DFT results

PBE predicts that famatinite-type Cu3AsSe4 (+0.75% [001] uniaxial strain) has a density of states within about 0.2 eV of the Fermi level of 0.351 states/eV per atom.
LDA gives RuNi in R-3m a formation energy of 0.17 eV per atom.
PET-OMAD-S (machine-learned potential) predicts that InN (indium nitride) in P-6m2 has an energy relative to the zinc blende structure of 495.1 meV/atom.
PET-OMat-S (machine-learned potential) predicts that hexagonal La2O2S in P-3m1 (-1.2% biaxial strain in the (11-20) plane) has an energy relative to the unstrained cell of 2.902 meV/atom and a mean in-plane stress, positive in tension of -1.995 GPa.